{"formula": "orthorhombic BaAgScSe₂S", "sg": "Cmcm, orthorhombic", "xc": "r2SCAN", "Vzz(Sc) [×10²¹ V/m²]": 1.39, "Sc quadrupolar asymmetry parameter ηQ": 0.04, "unsigned quadrupole coupling constant (QCC) of Sc [MHz]": 7.40, "highest Sc NQR frequency [MHz]": 1.59, "Vzz(Se) [×10²¹ V/m²]": 6.73, "Se quadrupolar asymmetry parameter ηQ": 0.64}
{"formula": "MnPdAu", "sg": "Cm", "xc": "r2SCAN", "unsigned quadrupole coupling constant (QCC) of Pd [MHz]": 37.1, "highest Pd NQR frequency [MHz]": 10.5}
{"formula": "Ba4YMg5", "sg": "P4/mmm", "xc": "r2SCAN", "density of states at the Fermi level [per eV per atom]": 0.80}
{"formula": "trigonal NaLiCrCl₆", "sg": "P312, trigonal", "xc": "r2SCAN+U", "formation energy from the elements [eV per atom]": -1.5}
{"formula": "monoclinic KEuP₄O₁₂", "sg": "P2₁, monoclinic", "xc": "r2SCAN", "energy above hull (E_hull) [meV/atom]": 0.0, "cohesive energy (E_coh) [eV per atom]": 5.37, "density [g/cc]": 3.47}
{"formula": "tetragonal NiIr₃", "sg": "I4/mmm, tetragonal", "xc": "r2SCAN", "formation energy from the elements [eV per atom]": 0.0}
{"formula": "LaPd5Sn", "sg": "P4/mmm", "xc": "r2SCAN", "average Bader volume per La atom [Å3]": 18.1, "average Bader volume per Pd atom [Å3]": 19.4, "average Bader volume per Sn atom [Å3]": 17.0}
{"formula": "Fe3Ni2", "sg": "Immm", "xc": "r2SCAN", "computed VBM–CBM gap [eV]": 0.0}
{"formula": "triclinic Cs₂Cu₂Sb₂Se₅", "sg": "P1̄, triclinic", "xc": "HSE06", "computed VBM–CBM gap [eV]": 1.6}
{"formula": "rhombohedral Ti₂AsN", "sg": "R3m, rhombohedral", "xc": "r2SCAN", "resistivity–mean free path product along the worst axis [×10⁻¹⁶ Ω m²]": 44.4}
{"formula": "orthorhombic YbAgSb", "sg": "Pnma, orthorhombic", "xc": "r2SCAN", "B0 [GPa]": 61}
{"formula": "tetragonal BaHfN₂", "sg": "I4̄2d, tetragonal", "xc": "r2SCAN", "energy above hull (E_hull) [meV/atom]": 68, "cohesive energy (E_coh) [eV per atom]": 6.00, "density [g/cc]": 7.46, "DFT+SOC formation energy [eV per atom]": -1.508}